Computed values

(310) Ni5ZnIn2N2 surface (space group I4/mmm), nonmagnetic calculation by r2SCAN meta-GGA (remark: perhaps lowered by a distortion) => surface energy σ 0.64 J/m^2
CoAlO3 (space group R3c), (0001) surface, no spin by r2SCAN meta-GGA (remark: may be polar) => surface energy σ 2.15 J/m^2
(0001) tristrontium silicate surface (space group P6_3mc) by r2SCAN meta-GGA (remark: may be polar) => surface energy σ 1.26 J/m^2
(101) TbLu3Fe4Si8 surface (space group Pm), nonmagnetic calculation by r2SCAN meta-GGA => surface energy σ 1.82 J/m^2
CaCu5V2O12 (space group Pn-3), (100) surface by r2SCAN meta-GGA => surface energy σ 0.94 J/m^2
(201) FeSi-type cobalt monosilicide surface, nonmagnetic calculation by r2SCAN meta-GGA => surface energy σ 2.25 J/m^2
(311) Zr3CCl8 surface (space group Fmmm) by r2SCAN meta-GGA (remark: may be polar) => surface energy σ 0.00 J/m^2
Mn2Os3Si (space group Immm), (100) surface by r2SCAN meta-GGA => surface energy σ 2.71 J/m^2
delta-MoN (space group P63mc), (10-10) surface by GGA-PBEsol => surface energy σ 2.31 J/m^2
Lu2Si2O7 (space group C2/m), (20-1) surface by r2SCAN+rVV10 => surface energy σ 1.47 J/m^2
VW4Ge2Si (space group I4/mcm), (310) surface by r2SCAN meta-GGA => surface energy σ 2.29 J/m^2
(105) Sr2Zn3O5 surface (space group Immm) by r2SCAN meta-GGA => surface energy σ 0.86 J/m^2
(10-13) hexagonal zirconium monophosphide surface by r2SCAN meta-GGA => surface energy σ 1.66 J/m^2
(11-2) CaLa2ZrO6 surface (space group P2_1) by r2SCAN meta-GGA => surface energy σ 1.08 J/m^2
(331) Ba2Ta2O7 surface (space group Fd-3m) by r2SCAN meta-GGA (remark: may be polar) => surface energy σ 0.98 J/m^2
Mo2ZnN (space group P63/mmc), (10-11) surface by GGA-PBEsol => surface energy σ 2.04 J/m^2